Simulation summary

LAK on r²SCAN geometries gives an In atom (bonded to 6 O; 2.82 Å from the defect) at interstitial H (charge +1; as a hydroxyl; nearest metals In at 2.4 Å, In at 2.6 Å, In at 2.6 Å, In at 2.8 Å and In at 2.9 Å) in amorphous In-Ga oxide (In:Ga = 3:1) (remark: such values missed their lab check, which had only other elements; a learned potential made the glass) a quadrupole coupling constant C_Q of ¹¹⁵In of -195 MHz.

HSE06 gives the point defect $\mathrm{Co_{Y}}$ in cubic Y$_2$O$_3$ in Ia-3 (charge -2, spin 1, on the Y site with 6 O at a mean 2.28 Å, about C1 symmetry, nucleus: Co with 3 O at 2.01 to 2.09 Å, part of the defect and with the most spin) (remark: not checked against measurements) a ⁵⁹Co NQCC of 52.6 MHz and a quadrupole asymmetry parameter of 0.68.

r²SCAN gives an Au atom dissolved interstitially in amorphous Si$_3$N$_4$ (charge state +3, E$_F$ at midgap, averaged over the lowest-energy site of each cell) (remark: not checked against measurements; a learned potential made the glass; charge or spin leaves the guest in some cells; the guest binds to a flaw of the glass in some cells) a solution energy with respect to elemental bulk Au of 6.62 eV and an E$_{sol}$ (ref. free Au atom) of 3.19 eV.

r²SCAN+rVV10 predicts that a C atom (in C5O5W; bonded to O and W) of reacted W(CO)6 (split into C5O5W (on Cu) and CO (on Cu)) on uncovered (100) face of copper (areal coverage of 0.99 per square nanometer) (remark: other products may be lower) has a C-O bond distance of 1.14 angstrom, a C-W bond distance of 2.00 angstrom and a height relative to the topmost heavy atom of the surface before adsorption of 4.1 angstrom.

ωB97M-V/C-PCM//B3LYP-D4 predicts that the aqueous cleavage of the Si-O bond of Si(OH)3-OAs(OH)2 (a cluster model of arsenic-doped oxide) by H2PO4⁻ (3 further explicit waters, etchant at 1 mol/L, an alternative to the lowest path found, associative path) (remark: this method missed its lab check) has an effective activation Gibbs energy at 25 °C (maximum rise above the lowest preceding minimum, reactants included) of 59.6 kJ mol⁻¹.

r²SCAN+rVV10 predicts that rock salt Zn0.67Mg0.33O with uncompensated vacancies on 4.17% of the O sites (zero external stress, random alloy modelled by one Zn$_{32}$Mg$_{16}$O$_{46}$ SQS) has an effective coordination number of zinc of 5.6, an average length of bonds to Zn of 2.127 angstrom, an effective coordination number of magnesium of 6.0, an average length of bonds to Mg of 2.100 angstrom, an effective coordination number of oxygen of 6.0 and an average length of bonds to O of 2.116 angstrom.

HISS gives the point defect $\mathrm{Si_{Hf}}$ in hafnon (HfSiO$_4$) (total magnetic moment 2 μB for q = +2 and 1 μB for q = +1) (remark: the same atoms are lower as another defect; such values missed their lab check) an emission linewidth at 0 K for electron capture by the +2 charge state of 0.61 eV.

HSE06 ΔSCF on r²SCAN+rVV10 geometries gives a C atom (in C6H16NSi; bonded to H, N and 2 C; one of 2 alike) of reacted SiH3(NiPr2) (split into C6H16NSi (on Cu and O) and H (on Cu)) on clean Cu$_2$O(111) surface (areal coverage of 0.81 per square nanometer) (remark: not checked against measurements; another termination may be more stable; the surface is metastable, as it has a lower form; includes a rearrangement of the slab; other products may be lower; less sure, as electrons probably drifted into a level that the hole pulls down) a core-level C 1s binding-energy shift (relative to C bonded to H, N and 2 C in gaseous SiH3(NiPr2)) of 0.14 eV.

HSE06 predicts that interstitial C near the interface of SiO2 on the polar faces of 4H-SiC (model 3) (3.6 Å into the 4H-SiC from interface 2, the C face, (000-1), of 4H-SiC against SiO2, bonded to 1 C + 3 Si at charge +2, bonded to 1 C + 3 Si at charge -2, Fermi level at the VBM of 4H-SiC, against graphite) (remark: one site in one model; includes a wider rearrangement of the stack; not converged with the cell's size; its depth differs with its charge; not checked against measurements) has an E^f (q = -2) of 10.05 eV.

harmonic transition-state theory on r²SCAN+rVV10//rev-vdW-DF2 predicts that the decomposition of surface-bound CH$_3$CH$_2$OH to surface-bound CH$_3$CHOH and H on Ir(111) with 7.8 coadsorbed Cl atoms per nm² (A = 1.03 nm²) (remark: the same calculation in rev-vdW-DF2 missed its lab check on clean surfaces' barriers; the layer rearranges into a higher form than its reference, and a lower one may exist; the search may have missed a lower arrangement of the layer; the barrier may be too low, as DFT didn't follow the whole path) has a log10 of the rate constant of the forward reaction in s⁻¹ at 200 °C of 1.9, a log10 of the rate constant of the forward reaction in s⁻¹ at 300 °C of 3.8 and a log10 of the rate constant of the forward reaction in s⁻¹ at 400 °C of 5.1.

r²SCAN with semicore states predicts that a Zn atom (bonded to 4 O at 1.94 to 1.95 Å) in amorphous InGaZnO_x (In/Ga/Zn molar ratio 1/3/6) (melt-quench model no. 6, without defects) (remark: such values missed their lab check; a learned potential made the glass) has a nuclear quadrupole coupling constant C_Q of ⁶⁷Zn of 15.9 MHz.

r²SCAN with semicore states predicts that the 108 O atoms in amorphous In-Ga oxide (In:Ga = 2:1) (defect-free, quenched sample 3) (remark: such values missed their lab check; a learned potential made the glass) has an average magnitude of the ¹⁷O quadrupole coupling constant C_Q over all O atoms of 3.56 MHz, a mean absolute ¹⁷O quadrupolar coupling constant C_Q over the 52 sites coordinated by 3 metal atoms of 4.76 MHz and a mean absolute ¹⁷O quadrupolar coupling constant C_Q over the 54 sites coordinated by 4 metal atoms of 2.45 MHz.

r²SCAN+rVV10 predicts that a lone Cr atom adsorbed on Cl-covered Si(100)-2×1 (two Cl per dimer, one on each Si atom) (remark: this method missed its lab check on barriers; the adatom is metastable, as it's lower once it enters or rearranges the surface; may depend on the cell and k-mesh) has an adatom migration barrier for hopping in the most favourable direction of 0.190 eV.

rev-vdW-DF2 gives the transition state for diffusion of B into the Al-terminated Al3Ti(110) surface (1.4 B atoms/nm², between its most stable site on the surface and that up to 2.15 Å deep) (remark: the highest saddle may be that of a move along the surface) a B local-mode frequency, lower of two normal to the migration path, host frozen of 358 cm-1 and a higher frequency of the two B modes orthogonal to the reaction coordinate in a rigid host of 569 cm-1.

ωB97M-V/SMD//B3LYP-D4 predicts that the aqueous cleavage of the Ge-Si bond of Ge(SiH3)(OH)2-SiH3 (a cluster model of SiGe) by water (no further explicit waters, etchant at 1 mol/L, direct path with no adduct) (remark: this method missed its lab check) has a ΔG(separated reactants → reactant complex) at 25 °C of 11.3 kJ mol⁻¹, a ΔG‡ relative to separated reactants (Ge-O forming, Ge-Si breaking, H transfer, 25 °C) of 180.3 kJ mol⁻¹ and a ΔG of the product complex vs. separated reactants (25 °C) of -17.1 kJ mol⁻¹.

r²SCAN+rVV10 gives a neutral S atom on Si's site in clean P-terminated Si(001)-(2×1) (surface supercell of 2.36 nm²) (remark: includes a rearrangement of the surface) a d$_{mean}$ of the S–host bonds, S in the 2nd atomic layer of 2.21 angstrom and a mean S–host bond length in the third atomic layer (between the dimer rows) of 2.31 angstrom.

HSE06 gives an O atom (bonded to 1 O at 1.29 Å and 1 In at 2.21 Å with an angle of 121°; 2.9 Å from the defect's centre; 2.0 Å into the amorphous InGa3Zn2O8 from the interface) at a Ga vacancy with added 3 H (charge +3; spin moment 1 μB; 2.4 Å into the amorphous InGa3Zn2O8 from the interface) in a stack of bilayer of a-HfO$_2$ on top of a-InGa$_3$Zn$_2$O$_8$ (remark: one small model of the interface; includes a wider rearrangement of the stack; an unsure alignment; atoms move off their sites) a ground-state IAO charge of O of -0.21 e.

r²SCAN+rVV10 gives one CH4 molecule in amorphous-phase GeS$_2$ (at rest in the lowest-energy site of one cell, centered 3.28 Å from the nearest atom of the pristine glass, shortest contact H–S 2.98 Å) (remark: a learned potential made the glass) a 13th highest guest harmonic frequency in the frozen-host approximation of 140 cm-1, a 14th highest guest harmonic frequency in the frozen-host approximation of 100 cm-1 and a 15th highest guest harmonic frequency in the frozen-host approximation of 90 cm-1.

PBE0-D3(BJ)/SMD//B3LYP-D4 with 12 explicit outer waters gives the aqueous equilibrium [Ge(H2PO4)2(OH)2(H2O)] + H2O ⇌ [Ge(H2PO4)2(OH)3(H2O)]⁻ + H⁺ (ligand, in any protonation state: phosphate) (remark: the same calculation in ωB97M-V/SMD missed its lab check; the method's mean absolute error on like measurements is 2.2 log units; a species may have a lower form) an acid dissociation constant (pKa) at 25 °C of 1.6.

r²SCAN gives interstitial oxygen near the interface between amorphous HfO$_2$ and the underlying amorphous InGaZnO$_4$ (6.9 Å into amorphous InGaZnO$_4$ from interface 2, bonded to 1 In + 1 O + 1 Zn at charge 0 and to 1 Ga + 3 Zn at charge -2) (remark: one site in one model; a metastable level in HSE06; the glass itself may hold the carrier; includes a wider rearrangement of the stack; the defect moves or rebonds away from this site; not converged with the cell's size; its depth differs with its charge; the same calculation in HSE06 missed its lab check) a (-1/-2) charge transition level above the a-InGaZnO$_4$ VBM of 0.15 eV.

HSE06-D3(BJ)//r²SCAN+rVV10 predicts that the etch step (*O)SiF3 + HF(g) + MeOH(g) → *OH + CH3OH(g) + SiF4(g) (HF breaking the last Si-O back bond, with MeOH as the proton's relay; once the site has reacted with 2 HF) on amorphous SiO2 with 4.1 OH per nm² (at the Si that starts bonded to F at 1.56, F at 1.57, F at 1.57 and O at 1.60 Å, whose 1.60 Å bond breaks, 1.45 nm² cell) (remark: not checked against measurements; one patch of a glass that a learned potential made; one site of one small amorphous model; the surface is metastable, as it has a lower form) has a simultaneous adsorption energy of both reactant molecules (below zero when bound) of -1.22 eV, a ΔE (separated reactants → separated products) of 0.14 eV, a reaction energy from separated reactants to separated products at the most favorable site found of -0.15 eV and a reaction energy from separated reactants to adsorbed products of -0.85 eV.

r²SCAN gives an O atom (bonded to 3 In and 1 Zn; 3.67 Å from the defect) at interstitial H (charge +1; as a hydroxyl; nearest metals In at 2.7 Å, In at 2.8 Å, Zn at 2.9 Å, Zn at 2.9 Å and Ga at 3.1 Å) in amorphous InGaZnO_x (In/Ga/Zn molar ratio 1/1/2) (remark: such values missed their lab check; a learned potential made the glass) an electric quadrupole coupling constant C_Q of the O-17 nucleus of -2.14 MHz and a η (EFG) of 0.50.

r²SCAN gives a $\mathrm{S_{C}}$-$\mathrm{Va_{Si}}$ pair in 4H-SiC (4H polytype, charge -2, Cs symmetry, atom: the defect's S, with 3 Si as neighbours) a single-atom spring constant k$_{max}$ along the stiffest direction with all other atoms clamped of 19.1 eV/Å², an on-site IFC (intermediate axis, other atoms fixed) of 18.9 eV/Å² and a self-force constant along the softest principal axis with the rest of the lattice frozen of 11.4 eV/Å².

PBEsol gives layered hexagonal (held flat) GaN with Be on 16.7% of the cation sites and Ti on 16.7% of the cation sites (stress-free, one quasi-random Ga32Be8Ti8N48 cell) (remark: not checked against measurements) a total energy difference with respect to the wurtzite phase of 290.3 meV per formula unit.

r²SCAN predicts that wurtzite GaN with Be on 12.5% of the cation sites and Sn on 12.5% of the cation sites (stress-free, one quasi-random Ga36Be6Sn6N48 cell, uniform polarization reversal through the layered hexagonal structure) (remark: not checked against measurements) has a switching barrier E$_b$ of 413.1 meV per formula unit, a total energy change on polarization reversal with the dopant configuration frozen of 0.1 meV per formula unit and a switched charge density along c divided by two (P$_s$) of 132.7 μC/cm2.

transition-state theory on rev-vdW-DF2//r²SCAN+rVV10 gives the reaction O-H* + O-La(iPrCp)2* → (O)2La(iPrCp)* + iPrCpH (later ligand exchange; following O-H* + La(iPrCp)3 → O-La(iPrCp)2* + iPrCpH; the grafted La is bonded to one O and two OH of the surface) on hydroxylated hexagonal La$_2$O$_3$(0001) surface with 10.0 OH/nm² (surface supercell of 1.20 nm²) (remark: r2SCAN+rVV10 missed its lab check on barriers; the products lie above the transition state) a lg(k/s⁻¹) at 100 °C of 3.2, a lg(k/s⁻¹) at 200 °C of 5.2, a lg(k/s⁻¹) at 300 °C of 6.5 and a lg(k/s⁻¹) at 400 °C of 7.4.

ωB97X-D3(BJ) gives the transition state of the gas-phase oxidative addition Rh(acac) + H2S → RhH(acac)(SH) (singlet path, step 2 of 2; acac: acetylacetonate) a magnitude of ν$_{imag}$ of 376 cm-1 and a Hirshfeld charge of the first reactant fragment of 0.11 e.

rev-vdW-DF2//r²SCAN+rVV10 predicts that a hydroxyl-terminated MgO(111) slab with 13.1 bridging OH per nm², modified by substituting F for 13.1 OH per nm² (cell area 0.92 nm²) has a ΔE$_{vac}$ vs. the unmodified surface (referenced to the potential deep in the slab) of 4.12 eV.

HSE06 gives the point defect $\mathrm{Ir_{i}}$ in baddeleyite-type HfO$_2$ (charge +2, spin 1/2, about Ci symmetry, nucleus: Ir with 4 O at 2.01 to 2.03 Å and 2 Hf at 2.58 Å, part of the defect and with the most spin) (remark: transition-metal guests' couplings missed their lab check; the orbital term is left out, and may be large; the isotropic part lacks core polarization; in a test radical the isotropic part was over 25% off the all-electron value) an anisotropic ¹⁹³Ir hyperfine constant b (A∥ = a + 2b) of 13.5 MHz.

r²SCAN+rVV10 predicts that a stack of two antiparallel MgBr$_2$ monolayers slipping from the AbC AcB to the AbC BaC stacking sequence (site order: bottom to top, uppercase = anion) (remark: this method missed its lab check) has a shear domain wall width (Frenkel-Kontorova model) of 3.65 nm.

r²SCAN predicts that the point defect $\mathrm{Y_{Ti}}$ in anatase (TiO$_2$) (total magnetic moment 2 μB for q = +1 and 1 μB for q = 0) (remark: the same atoms are lower as another defect; from an extrapolated curve; such values missed their lab check) has an E$_{rel}$ (q = +1, from the q = 0 geometry) of 0.91 eV and a Huang–Rhys factor in charge state +1, starting from the geometry of charge state 0 of 23.

r²SCAN+rVV10 gives the reaction AlCl3(g) → AlCl2* + Cl* (dissociative adsorption; AlCl2 goes to the N rest atom and Cl to the Al adatom) at an adatom and the nearest rest atom (bare Al and bare N) on clean AlN(000-1)-(2×2) surface with Al adatoms (simulation cell of area 1.00 nm²) (remark: its k-points omit Γ, so the gap may be too wide) a slab HOMO energy vs. vacuum before reaction of -4.38 eV and a slab ε$_{LUMO}$ referenced to the vacuum level (before reaction) of -2.69 eV.